{"compound": "Ag3Cu5", "space_group": "P4mm", "system": "Ni substituting for Ag (site 2 of 3), 1 in 12", "method": "DFT-r2SCAN", "average DOS within approximately ±0.4 eV of the Fermi level [states/eV per atom]": 0.305}